Simulation summary

At the GGA-PBEsol level, a neutral P interstitial in In3AlP2Sb2 (space group Cmm2, #35) (32-site supercell) shows a net spin magnetic moment per cell of 0.941 Bohr magnetons and a highest spin magnetic moment among all atomic sites of 0.150 Bohr magnetons.